Calculations on ScGa7N8 (space group Cm) with r2SCAN meta-GGA yield a shear modulus G of 95 GPa and a Young modulus of 244 GPa.
With r2SCAN meta-GGA, we obtain for Gd<sub>2</sub>Ru<sub>2</sub>O<sub>7</sub> (space group Fd-3m) (remark: the magnetic order is undecided) a total magnetic moment per atom of 0.00 μB per atom.
With r2SCAN meta-GGA, we obtain for ScCo<sub>6</sub>Ge<sub>6</sub> (space group P6/mmm) a volume of 12.8 Å3/atom.
Calculations on Sr3TiN3H (space group Cmcm) with r2SCAN+rVV10 yield a D<sub>calc</sub> of 4.37 g/cm³, a decomposition energy ΔE<sub>d</sub> (compound minus competing phases) of 153 meV/atom and an atomisation energy per atom of 4.52 eV per atom.
Calculations on the Ca<sub>3</sub>Ag<sub>8</sub>BeV<sub>16</sub>O<sub>48</sub>(001) surface (space group P1) with r2SCAN meta-GGA (remark: perhaps lowered by a distortion) yield a surface energy of 0.55 J/m^2.
With r2SCAN+rVV10, we obtain for NiMn<sub>3</sub>O<sub>8</sub>·4H<sub>2</sub>O (space group P-1) an enthalpy of formation of -1.36 eV per atom.
With r2SCAN meta-GGA, we obtain for TiMnFeCo (space group F-43m) a total magnetic moment per atom of 1.26 μB per atom.
With HSE06 hybrid DFT, we obtain for Sr<sub>7</sub>ZnMn<sub>16</sub>F<sub>48</sub> (space group P31m) a calculated energy gap of 4.12 eV.